Calculations on the reaction AcOH → OAc* + H* (by O-H scission; AcOH = acetic acid) on clean W(110) surface (1.13 nm² cell, gas at 10 Pa) with transition-state theory on optB88-vdW//r2SCAN+rVV10 (remark: r2SCAN+rVV10 missed its lab check on sticking probabilities; the adsorbed molecule has a nearly broken bond; with estimated vibrations) yield an Arrhenius Ea of the reaction from the adsorbed state at 250 °C of 0.75 eV and a log10(k/s⁻¹) from the adsorbed state at 250 °C of 7.9.
Calculations on the reaction OH* + nPrCOOH → C4H7O2* + H2O (nPrCOOH = butanoic acid) on methyl-functionalized amorphous SiO₂ (model of SiOCH) with 2.8 Si-CH₃/nm² and 1.4 OH/nm² (1.45 nm² cell, gas at 10 Pa) with transition-state theory on ωB97M-V//r2SCAN+rVV10 (remark: r2SCAN+rVV10 missed its lab check on sticking probabilities; one patch of a glass that a learned potential made; the slab may have a lower form) yield an Arrhenius Ea of the reaction from the adsorbed state at 250 °C of 0.82 eV, a log10(k/s⁻¹) from the adsorbed state at 250 °C of 4.2, a log10 of the backward rate constant (s⁻¹) at 250 °C of 7.5 and a log10 of the reaction probability per surface collision at 250 °C of -5.4.
Calculations on the reaction N-H* + Hf(OtBu)4 → N-Hf(OtBu)3* + tBuOH (Hf(OtBu)4 = tetrakis(tert-butoxo)hafnium) at a full inhibitor layer of acetic acid (bound by AcOH + NH2* → C2H3O2* + NH3; 4.3 per nm²), less one molecule per cell, on a-Si₃N₄ with 4.3 NH₂/nm² and 4.3 NH/nm² (1.16 nm² cell, gas at 10 Pa) with transition-state theory on optB88-vdW//r2SCAN+rVV10 (remark: not checked against measurements; crowded by its periodic images; its edge-sharing tetrahedra may be unusually reactive; one patch of a glass that a learned potential made; the slab has a lower form; with estimated vibrations) yield an Arrhenius Ea of the reaction from the adsorbed state at 250 °C of 2.20 eV and a log10(k/s⁻¹) from the adsorbed state at 250 °C of -8.1.
Calculations on the reaction Ru(cymene)(chd) → C16H21Ru* + H* (by C-H scission; Ru(cymene)(chd) = (1,3-cyclohexadiene)(p-cymene)ruthenium) on clean Ru(0001) surface (1.01 nm² cell, gas at 10 Pa) with transition-state theory on r2SCAN+rVV10 (remark: this method missed its lab check on sticking probabilities; a higher saddle may lie on the way; crowded by its periodic images; the adsorbed molecule has a nearly broken bond; with estimated vibrations) yield an Arrhenius Ea of the reaction from the adsorbed state at 250 °C of 0.86 eV, a log10(ν / s⁻¹) of the reaction out of the adsorbed state at 250 °C of 12.7 and a log10(k/s⁻¹) from the adsorbed state at 250 °C of 4.4.